HSE06 run on monoclinic ZrO2 (P21/c), Sc on Zr's site next to a vacancy of O, charge +2, spin 1/2, on the O site with 3 Zr at a mean 2.09 Å, about C1 symmetry, nucleus: O with 3 Zr at 2.05 to 2.22 Å, 2.59 Å from the atom with the most spin finished: principal ¹⁷O hyperfine value (smallest in size) = -2.57 MHz, principal ¹⁷O hyperfine value (middle in size) = -3.07 MHz, principal ¹⁷O hyperfine value (largest in size) = -46.7 MHz, core-polarization part of the isotropic ¹⁷O hyperfine coupling = 12.4 MHz
HSE06 run on HZO (No. 7), defect pair of yttrium incorporated on the hafnium sublattice and fluorine incorporated on the oxygen sublattice (YHf–FO), polar orthorhombic phase, Hf and Zr in alternate (001) planes, charge +1, spin 1/2, on the O site with 2 Hf and 1 Zr at a mean 2.11 Å, about C1 symmetry, nucleus: O with 2 Zr at 2.09 to 2.16 Å and 1 Hf at 2.16 Å, 2.73 Å from the atom with the most spin (remark: a lower, rearranged state exists) finished: principal ¹⁷O hyperfine value (smallest in size) = 0.11 MHz, principal ¹⁷O hyperfine value (middle in size) = -0.14 MHz, principal ¹⁷O hyperfine value (largest in size) = -19.3 MHz, core-polarization part of the isotropic ¹⁷O hyperfine coupling = 5.35 MHz
HSE06 run on baddeleyite-type hafnium oxide, defect pair of sulfur incorporated on the oxygen sublattice and niobium incorporated on the hafnium sublattice (SO–NbHf), charge -1, spin 1, on the O site with 3 Hf at a mean 2.08 Å, about C1 symmetry, nucleus: O with 3 Hf at 2.12 to 2.23 Å and 1 Nb at 2.24 Å, 2.24 Å from the atom with the most spin finished: principal ¹⁷O hyperfine value (smallest in size) = 1.36 MHz, principal ¹⁷O hyperfine value (middle in size) = -1.84 MHz, principal ¹⁷O hyperfine value (largest in size) = 4.62 MHz, core-polarization part of the isotropic ¹⁷O hyperfine coupling = 1.07 MHz
HSE06 run on α-Al2O3 (R-3c), Ga on Al's site next to Ge on Al's site, charge 0, spin 1/2, about C3 symmetry, nucleus: O with 4 Al at 1.84 to 1.99 Å, 4.19 Å from the atom with the most spin, mean of 3 alike (remark: this charge is never the stable one) finished: principal ¹⁷O hyperfine value (smallest in size) = -4.89 MHz, principal ¹⁷O hyperfine value (middle in size) = -4.95 MHz, principal ¹⁷O hyperfine value (largest in size) = -7.34 MHz, core-polarization part of the isotropic ¹⁷O hyperfine coupling = 0.47 MHz